S2SeSn3 (P-3m1, #164); LDA; isotropic shear modulus μ (Hill approximation): 35.27 GPa; Hill-averaged Young's modulus: 89.19 GPa; elastic constant C11: 109.2 GPa; elastic constant C12: 32.42 GPa; elastic constant C13: 48.95 GPa; elastic constant C33: 88.60 GPa
GaN3ScY (Cm, #8); PET-OMAD-S (machine-learned potential); isotropic shear modulus μ (Hill approximation): 39.51 GPa; Hill-averaged Young's modulus: 108.1 GPa
Ca2CuMnO6 (P4/mmm, #123); PET-OMat-S (machine-learned potential); isotropic shear modulus μ (Hill approximation): 64.26 GPa; Hill-averaged Young's modulus: 166.4 GPa; elastic constant C11: 215.2 GPa; elastic constant C12: 97.56 GPa; elastic constant C13: 84.27 GPa; elastic constant C33: 257.4 GPa
BNbRe (Fmmm, #69); SevenNet-l3i5 (machine-learned potential); isotropic shear modulus μ (Hill approximation): 85.33 GPa; Hill-averaged Young's modulus: 234.8 GPa
ScInN2 (Pm); PET-MAD-S 1.6 (machine-learned potential); isotropic shear modulus μ (Hill approximation): 118.6 GPa; Hill-averaged Young's modulus: 296.3 GPa; maximum zone-centre vibrational frequency of the computational cell: 627.5 cm-1; total energy with respect to the P2/m-ordered phase: -5.309 meV per atom
InGaS2 (P-6m2); PET-OMAD-S+D3(BJ) (machine-learned potential); isotropic shear modulus μ (Hill approximation): 17.51 GPa; Hill-averaged Young's modulus: 45.61 GPa; elastic constant C11: 91.23 GPa; elastic constant C12: 33.15 GPa; elastic constant C13: 16.57 GPa; elastic constant C33: 51.43 GPa
Sr3Ru2S7 (C2/m); PET-OMat-S (machine-learned potential); isotropic shear modulus μ (Hill approximation): 19.51 GPa; Hill-averaged Young's modulus: 52.95 GPa; Poisson's ratio (Hill): 0.357; longitudinal wave velocity of the polycrystalline aggregate: 4.492 km s⁻¹; shear sound speed (polycrystalline): 2.117 km s⁻¹; Debye temperature from elastic constants: 253.5 K
Hg3SSeTe (P3m1, #156); PBE (remark: doubtful); isotropic shear modulus μ (Hill approximation): 11.66 GPa; Hill-averaged Young's modulus: 31.92 GPa; elastic constant C11: 58.02 GPa; elastic constant C12: 32.87 GPa; elastic constant C13: 28.10 GPa; elastic constant C33: 69.09 GPa